1. wurtzite boron nitride, (11-20) biaxial strain, ε = +1.6%: DFT (PBEsol) directionally averaged hole effective mass (harmonic mean) 0.684 mₑ, total energy per atom referenced to zero strain 9.162 meV per atom, mean in-plane stress σ$_∥$ (positive = tensile) 15.64 GPa
2. indium gallium sulfide (InGaS$_2$) (P6$_3$mc), biaxially strained by +3% in the (0001) plane, cell otherwise fixed: r²SCAN+D3(BJ) directionally averaged hole effective mass (harmonic mean) 0.400 mₑ, total energy per atom referenced to zero strain 15.19 meV per atom, mean in-plane stress σ$_∥$ (positive = tensile) 3.308 GPa
3. FeP$_2$S$_4$ (Pnma), P = 3 GPa: DFT (PBEsol) (remark: doubtful: the gap is so narrow that the bands may be inverted) directionally averaged hole effective mass (harmonic mean) 2.718 mₑ
4. cesium niobium tungsten oxide (CsNbWO$_6$) (Imma), biaxially strained by +4.5% in the (100) plane, cell otherwise fixed: DFT (PBE) directionally averaged hole effective mass (harmonic mean) 1.843 mₑ, total energy per atom referenced to zero strain 53.50 meV per atom, mean in-plane stress σ$_∥$ (positive = tensile) 11.00 GPa
5. Hf3SSe5 (R3), -0.5% biaxial strain in the (0001) plane: optB88-vdW directionally averaged hole effective mass (harmonic mean) 0.283 mₑ, total energy per atom referenced to zero strain 0.569 meV per atom, mean in-plane stress σ$_∥$ (positive = tensile) -0.728 GPa
6. H2ZrTeO6 (R-3): GLLB-SC (remark: doubtful) directionally averaged hole effective mass (harmonic mean) 1.329 mₑ
7. NbReS4, sheet: DFT (PBEsol) directionally averaged hole effective mass (harmonic mean) 2.932 mₑ
8. B1 baria: DFT (r2SCAN) directionally averaged hole effective mass (harmonic mean) 1.048 mₑ
9. aluminum barium niobium oxide (AlBa$_2$NbO$_6$) (P4/mmm): DFT (LDA) (remark: doubtful: the gap is so narrow that the bands may be inverted) directionally averaged hole effective mass (harmonic mean) 1.345 mₑ
10. tungsten molybdenum selenide (WMoSe$_4$), nanosheet, ε = +2.25% along the shortest lattice translation, zero transverse strain: GLLB-SC directionally averaged hole effective mass (harmonic mean) 0.499 mₑ
11. aluminium antimonide, (001) biaxial strain, ε = -4.5%: DFT (PBE) directionally averaged hole effective mass (harmonic mean) 0.176 mₑ, total energy per atom referenced to zero strain 33.54 meV per atom, mean in-plane stress σ$_∥$ (positive = tensile) -4.127 GPa; vs lab value: unstrained AlSb (zincblende, F-43m): hole mass 0.4 m_e (300 K)
12. cadmium zinc tungsten oxide (CdZnW$_2$O$_8$) (P2), +1.6% strain applied along the [001] axis: DFT (PBE) (remark: doubtful) directionally averaged hole effective mass (harmonic mean) 1.641 mₑ
13. Cd$_3$Mg$_3$S$_5$Se (P3m1): revPBE directionally averaged hole effective mass (harmonic mean) 0.486 mₑ
14. zinc indium aluminum oxide (Zn$_2$InAl$_3$O$_8$) (R-3m), +3.6% shear deformation between [1-100] and [0001]: DFT (PBEsol) directionally averaged hole effective mass (harmonic mean) 1.701 mₑ, total energy per atom referenced to zero strain 3.298 meV per atom, τ 2.850 GPa
15. strontium hafnium tin oxide (Sr$_2$HfSnO$_6$) (P4/mmm): DFT (PBE) (remark: doubtful) directionally averaged hole effective mass (harmonic mean) 1.284 mₑ
16. SnTiSi$_2$O$_8$ (P-4m2): DFT (PBEsol) (remark: doubtful) directionally averaged hole effective mass (harmonic mean) 2.032 mₑ
17. SrTiO3 (Amm2), on the lattice of BaTiO3: WC directionally averaged hole effective mass (harmonic mean) 1.348 mₑ
18. Zn$_2$Mg$_6$Te$_7$Se (Imm2), (001) biaxial strain, ε = -2.25%: DFT (PBEsol) directionally averaged hole effective mass (harmonic mean) 0.417 mₑ, total energy per atom referenced to zero strain 4.510 meV per atom, mean in-plane stress σ$_∥$ (positive = tensile) -1.555 GPa
19. ReO3-type aluminium trifluoride, (001) biaxial strain, ε = -1%: WC (remark: doubtful) directionally averaged hole effective mass (harmonic mean) 2.241 mₑ
20. rhombohedral barium metatitanate, (0001) biaxial strain, ε = -1.2%: DFT (PBE) (remark: doubtful) directionally averaged hole effective mass (harmonic mean) 1.276 mₑ
21. AlGa$_2$PAs$_2$ (P3m1), (11-20) biaxial strain, ε = +0.75%: DFT (LDA) directionally averaged hole effective mass (harmonic mean) 0.138 mₑ, total energy per atom referenced to zero strain 1.268 meV per atom, mean in-plane stress σ$_∥$ (positive = tensile) 1.251 GPa
22. dipotassium triselenide (Cmc2$_1$), biaxially strained by -3% in the (010) plane, cell otherwise fixed: DFT (PBE) directionally averaged hole effective mass (harmonic mean) 1.427 mₑ, total energy per atom referenced to zero strain 8.746 meV per atom, mean in-plane stress σ$_∥$ (positive = tensile) -1.352 GPa
23. Mg2ZnO3 (P-3m1): revPBE+D3(BJ) directionally averaged hole effective mass (harmonic mean) 1.093 mₑ
24. Cu3Cl2Br (I4/mmm): DFT (PBEsol) (remark: doubtful: the gap is so narrow that the bands may be inverted) directionally averaged hole effective mass (harmonic mean) 0.626 mₑ
25. Li2ScBiS4 (C2/m): mBJ directionally averaged hole effective mass (harmonic mean) 0.717 mₑ
26. strontium calcium titanium oxide (SrCaTi$_2$O$_6$) (P4mm), biaxially strained by +3.6% in the (001) plane, cell otherwise fixed: DFT (LDA) directionally averaged hole effective mass (harmonic mean) 1.474 mₑ
27. AuKSeO$_6$ (P312): MS2 (remark: doubtful) directionally averaged hole effective mass (harmonic mean) 3.274 mₑ
28. AlIn$_3$P$_3$As (P3m1): DFT (PBEsol) directionally averaged hole effective mass (harmonic mean) 0.156 mₑ
29. lead tungsten oxide (PbWO$_5$) (Pc): DFT (PBE) (remark: doubtful: the gap is so narrow that the bands may be inverted) directionally averaged hole effective mass (harmonic mean) 2.027 mₑ
30. cadmium mercury fluoride (Cd$_2$HgF$_6$) (C2/m): DFT (LDA) (remark: doubtful) directionally averaged hole effective mass (harmonic mean) 5.138 mₑ
31. Mg$_2$Cd$_3$Se$_4$Te (Cm): DFT (PBE) (remark: doubtful) directionally averaged hole effective mass (harmonic mean) 0.315 mₑ
32. zirconium titanium chloride (ZrTiCl$_8$) (P2), (001) biaxial strain, ε = +1.5%: DFT (r2SCAN) (remark: doubtful) directionally averaged hole effective mass (harmonic mean) 1.961 mₑ